## amorphous In-Ga-Zn oxide (In:Ga:Zn = 4:1:1), O atom (bonded to 2 In and 1 Zn; 3.72 Å from the defect) at an O vacancy holding one H (charge +1; as H on metal; the missing O was bonded to 4 In; nearest metals In at 2.1 Å, In at 2.3 Å, In at 2.5 Å, In at 2.6 Å and Ga at 3.3 Å)
HSE06 on r²SCAN geometries results
remark: such values missed their lab check; a learned potential made the glass
C_Q(¹⁷O): 3.94 MHz

## amorphous In-Ga mixed oxide with a molar In-to-Ga ratio of 1:2, O atom (bonded to 1 In and 2 Ga; to 2 Ga without the defect; 2.63 Å from the defect) at interstitial H (charge -1; as H on metal; nearest metals Ga at 1.5 Å, Ga at 1.9 Å, Ga at 2.8 Å, In at 3.0 Å and Ga at 3.1 Å)
r²SCAN results
remark: such values missed their lab check; a learned potential made the glass; usually not the lowest form at this charge; the sign means little, as η is near 1
C_Q(¹⁷O): 5.34 MHz
EFG asymmetry parameter η: 0.92

## amorphous In-Ga-Zn oxide (In:Ga:Zn = 2:1:3), O atom (bonded to 3 In and 1 Zn; 2.94 Å from the defect) at interstitial H (charge -1; as H on metal; nearest metals In at 1.8 Å, Zn at 2.4 Å, Zn at 2.5 Å, In at 2.8 Å and Zn at 3.0 Å)
LAK on r²SCAN geometries results
remark: such values missed their lab check; a learned potential made the glass; usually not the lowest form at this charge
C_Q(¹⁷O): 3.09 MHz

## amorphous Ga-Zn mixed oxide with a molar Ga-to-Zn ratio of 2:1, O atom (bonded to 2 Ga and 1 Zn; 2.99 Å from the defect) at an O vacancy holding one H (charge +1; as H on metal; the missing O was bonded to 2 Ga and 1 Zn; nearest metals Ga at 1.7 Å, Zn at 3.0 Å, Ga at 3.0 Å, Ga at 3.2 Å and Ga at 3.5 Å)
LAK on r²SCAN geometries results
remark: such values missed their lab check; a learned potential made the glass; includes a lasting rearrangement of the glass
C_Q(¹⁷O): 5.51 MHz

## amorphous Ga-Zn mixed oxide with a molar Ga-to-Zn ratio of 1:5, O atom (bonded to 2 Ga and 2 Zn; 2.82 Å from the defect) at an O vacancy with one H 2.8 Å away (charge -1; as H on metal; the missing O was bonded to 1 Ga and 2 Zn; the metals nearest to the vacant site are Zn at 1.5 Å, Ga at 1.6 Å, Zn at 1.9 Å, Zn at 3.2 Å and Zn at 3.5 Å)
HSE06 on r²SCAN geometries results
remark: such values missed their lab check; a learned potential made the glass; metals trap two of the electrons, and in HSE06 such forms are almost never as stable as charge +1
C_Q(¹⁷O): 3.93 MHz

## amorphous In-Zn mixed oxide with a molar In-to-Zn ratio of 5:1, O atom (bonded to 3 In; to 4 In without the defect; 3.71 Å from the defect) at an O vacancy (charge +2; the missing O was bonded to 4 In; nearest metals In at 2.2 Å, In at 2.2 Å, In at 2.4 Å, In at 2.4 Å and In at 3.0 Å)
r²SCAN results
remark: such values missed their lab check; a learned potential made the glass; the sign means little, as η is near 1
C_Q(¹⁷O): 2.53 MHz
EFG asymmetry parameter η: 0.96

## amorphous In2O3, O atom (bonded to 3 In at 2.14 to 2.15 Å), defect-free, quenched sample 7
r²SCAN with semicore states results
remark: such values missed their lab check; a learned potential made the glass; the sign means little, as η is near 1
C_Q(¹⁷O): 3.42 MHz

## amorphous In-Ga mixed oxide with a molar In-to-Ga ratio of 2:1, O atom (bonded to 1 In and 2 Ga; 3.25 Å from the defect) at interstitial H (charge -1; as H on metal; nearest metals In at 1.8 Å, In at 2.0 Å, In at 3.0 Å, In at 3.4 Å and Ga at 3.5 Å)
LAK on r²SCAN geometries results
remark: such values missed their lab check; a learned potential made the glass; usually not the lowest form at this charge; includes a lasting rearrangement of the glass
C_Q(¹⁷O): 4.67 MHz

## amorphous In-Ga mixed oxide with a molar In-to-Ga ratio of 3:1, O atom (bonded to 2 In and 1 Ga; 2.84 Å from the defect) at an O vacancy (charge 0; the missing O was bonded to 2 In and 2 Ga; nearest metals Ga at 1.7 Å, In at 2.3 Å, Ga at 2.4 Å, In at 2.5 Å and Ga at 3.5 Å)
HSE06 on r²SCAN geometries results
remark: such values missed their lab check; a learned potential made the glass; the structure isn't a minimum in HSE06; it may ionize in a larger cell
C_Q(¹⁷O): 5.88 MHz

## amorphous In-Ga mixed oxide with a molar In-to-Ga ratio of 1:5, O atom (bonded to 1 In and 2 Ga; 3.18 Å from the defect) at an O vacancy (charge +2; the missing O was bonded to 2 In and 2 Ga; nearest metals Ga at 1.7 Å, Ga at 2.2 Å, In at 2.5 Å, In at 2.9 Å and Ga at 3.1 Å)
r²SCAN results
remark: such values missed their lab check; a learned potential made the glass; includes a lasting rearrangement of the glass
C_Q(¹⁷O): 6.34 MHz
EFG asymmetry parameter η: 0.10

## amorphous In-Ga-Zn-O (In:Ga:Zn = 3:2:1), O atom (bonded to 2 In and 1 Zn at 1.89 to 2.07 Å), pristine, quenched model 8
LAK on r²SCAN geometries results
remark: such values missed their lab check; a learned potential made the glass
C_Q(¹⁷O): 3.85 MHz

## amorphous In-Ga mixed oxide with a molar In-to-Ga ratio of 1:1, O atom (of a hydroxyl; neighbours In at 2.18 Å (which has 4 O), In at 2.24 Å (6 O), Ga at 2.24 Å (5 O); H at 0.976 Å; 0.98 Å from the defect) at interstitial H (charge -1; as a hydroxyl; nearest metals In at 2.4 Å, Ga at 2.6 Å, In at 2.8 Å, Ga at 3.1 Å and Ga at 3.3 Å)
LAK on r²SCAN geometries results
remark: such values missed their lab check; a learned potential made the glass; metals trap two of the electrons, and in HSE06 such forms are almost never as stable as charge +1
C_Q(¹⁷O): -5.96 MHz
EFG asymmetry parameter η: 0.47